First-principles data

| Crystal | Symmetry | Case | Theory | Remark | Result | experiment |
|---|---|---|---|---|---|---|
| tetragonal Zn3P2S8 | P-4n2 | Li atom occupying a Zn lattice site (Li_{Zn}) (site 2 of 2), 1 in 6 | RPBE+D3 | doubtful: it includes the strain energy of another functional's geometry | substitution energy 0.01 eV | - |
| orthorhombic AgCuAs2S2 | Pmn2_1 | neutral Cu on the S site (Cu_{S}) (next to 3 Ag and 1 As), 24-atom cell | DFT-PBE | - | density of states within about 0.4 eV of the Fermi level 0.176 states/eV per atom | - |
| trigonal AuCuSn2 | P-3m1 | (11-20) face, 6.3 Å film | DFT-PBEsol | - | work function 4.45 eV | - |
| trigonal Na2TeO | P31m | N atom occupying an O lattice site (N_{O}) (next to 3 Na and 1 Te), 11.1% N | DFT-PBE | - | lattice constant a 8.056 Å; lattice constant c 5.201 Å; mean distance from the doped site to its 4 nearest neighbours 2.215 Å; change in volume per atom 1.040 % | - |
| wurtzite AlN | P63mc | (10-10) surface, 8.1 Å film | DFT-PBE | - | ionization potential 5.64 eV | AlN (P63mc): ionisation energy = 9.5 eV (air-exposed epitaxial film, unchanged after sputter and anneal, synchrotron ARUPS) |
| trigonal W2S3Se | P3m1 | Te atom occupying a S lattice site (Te_{S}) (site 3 of 3), 1 in 12 | PBE+D3(BJ) | - | computed widest gap near the Fermi level 0.711 eV; computed gap between filled and empty levels 0.711 eV | - |
| orthorhombic TiNbGe4 | F222 | (110) face, 6.6 Å film | DFT-PBE | - | work function 4.34 eV | - |
| HfNi2Si2 | I4/mmm | - | DFT-PBEsol | - | lattice constant a 3.712 Å; lattice constant c 9.607 Å | - |
| Sc2SeS2 | - | isolated sheet | DFT-PBEsol | - | ionization potential 6.41 eV | - |
| tetragonal Sr4As2O | I4/mmm | (100) face, 9.6 Å film | DFT-PBEsol | - | ionization potential 2.61 eV | - |
| hexagonal Mn3Ir | P6_3/mmc | (10-10) face, 4.4 Å film | DFT (LDA) | doubtful | work function 5.29 eV | - |
| orthorhombic V2RhCoGe2 | Pmn2_1 | (100) face, 7.4 Å film | DFT-PBEsol | - | density of states within about 0.2 eV of the Fermi level 0.980 states/eV per atom | - |